Calculated properties

- Ti2TaVN2 in P4mm: PET-OMat-S (machine-learned potential) volume 12.1 A^3/atom
- Ti2CuSb3 in #115, +3.6% shear strain between [100] and [001]: HSE06 hybrid DFT density of states within about 0.2 eV of the Fermi energy 0.383 states/eV per atom
- PdPt3GeSi3 in R3, on the lattice of PdNi3GeSi3: r2SCAN meta-GGA density of states within about 0.2 eV of the Fermi energy 0.315 states/eV per atom
- MgB2Te4 in #87: DFT (PBEsol) compression modulus 28 GPa
- Mg3STe2 in #44: r2SCAN meta-GGA density 3.377 g cm⁻³, mean distance to the closest neighbouring atom 2.573 angstrom, lattice parameter a 4.378 angstrom, lattice constant b 13.18 angstrom, lattice parameter c 6.141 angstrom, mean distance d_avg of the 4 nearest atoms from the Mg site 2.684 angstrom
- SnMgCl6 in #148: HSE06 hybrid DFT compression modulus 25 GPa
- NaNdO2 in R-3m, at 6 GPa: DFT (PBEsol) lattice parameter a 3.464 angstrom, lattice parameter c 15.81 angstrom, density 6.043 g cm⁻³, mean distance to the closest neighbouring atom 2.361 angstrom, minimum distance from O to its nearest neighbors 2.324 angstrom, maximum first-shell bond length around oxygen 2.471 angstrom
- CrV2WN4 in #65: optPBE-vdW density of states within about 0.2 eV of the Fermi energy 0.805 states/eV per atom, DOS spin polarization near E_F 40.30 %, maximum site-projected spin moment 2.529 μB
- Lu2AsTe in #164: DFT (PBEsol) computed band-gap energy 0.00 eV
- Ge2Ga2S5 in #164: vdW-DF-C09 formation energy from the elements -0.70 eV/atom
- ScBN2 in #12, +2% uniaxial strain along [100]: DFT (PBEsol) computed band-gap energy 0.00 eV
- MoCo5 in Cmmm, +3% biaxial strain in the (100) plane, other dimensions held: BEEF-vdW density of states within about 0.2 eV of the Fermi energy 1.208 states/eV per atom, DOS spin polarization near E_F -48.56 %, maximum site-projected spin moment 1.493 μB
- AlIn4N4Sb in #160, +2% biaxial strain in the (0001) plane: r2SCAN meta-GGA strain perpendicular to the (0001) plane -1.713 %
- V2Ti3N4 in #12, at 8 GPa: SOGGA density of states within about 0.2 eV of the Fermi energy 0.280 states/eV per atom
- MoY2Ba3O9 in #164: r²SCAN-L (remark: doubtful: it includes the strain energy of another functional's geometry) formation energy from the elements -3.13 eV/atom
- ordered In0.5Al1.5SeTe2 in #44, on the lattice of InSb3Se2Te4: r2SCAN meta-GGA mean distance to the closest neighbouring atom 2.843 angstrom, mean distance d_avg of the 6 nearest atoms from the Al site 3.076 angstrom